Computed values

Task: estimate the r2SCAN+rVV10 result for tetragonal calcium nickel arsenide (CaNi2As2) [I4/mmm, #139].
Answer: mass density 6.33 g/cc, decomposition energy (negative if stable) -24 meV per atom, cohesive energy of the solid 4.37 eV atom⁻¹ and total DOS at the Fermi energy 0.45 per eV per atom

Experimentally, TaCl4 (orthorhombic) has a density of 4.32 g/cm³ (X-ray density).
Task: estimate the DFT (PBE) result for orthorhombic tantalum chloride (TaCl4) [Immm, #71].
Answer: mass density 3.40 g/cc, decomposition energy (negative if stable) 17 meV per atom and cohesive energy of the solid 4.13 eV atom⁻¹

Q: What does DFT (PBE) give for orthorhombic vanadium platinum phosphide (VPtP) [Pnma, #62]?
A: The mass density is 11.01 g/cc, the decomposition energy (negative if stable) is 165 meV per atom, the cohesive energy of the solid is 5.35 eV atom⁻¹ and the total DOS at the Fermi energy is 0.57 per eV per atom.

Q: What does r2SCAN+rVV10 give for orthorhombic cesium protactinium selenide (CsPaSe3) [Cmcm, #63]?
A: The mass density is 5.99 g/cc, the decomposition energy (negative if stable) is 20 meV per atom and the cohesive energy of the solid is 4.77 eV atom⁻¹.

Task: estimate the r2SCAN+rVV10 result for ThZrCl8 [I-4m2].
Answer: mass density 4.06 g/cc, decomposition energy (negative if stable) 59 meV per atom and cohesive energy of the solid 4.61 eV atom⁻¹

Q: What does r2SCAN+U give for double perovskite Sr2FeWO6?
A: The mass density is 6.70 g/cc.

Q: What does DFT (r2SCAN) give for monoclinic rhodium lead bismuth antimonide (Rh4PbBiSb2) [Pm, #6]?
A: The mass density is 11.28 g/cc, the cohesive energy of the solid is 4.37 eV atom⁻¹ and the total DOS at the Fermi energy is 0.42 per eV per atom.

Task: estimate the DFT (r2SCAN) result for tetragonal CaAu2Be2 intermetallic [I4/mmm, #139].
Answer: mass density 8.87 g/cc, decomposition energy (negative if stable) 131 meV per atom, cohesive energy of the solid 3.64 eV atom⁻¹ and total DOS at the Fermi energy 0.37 per eV per atom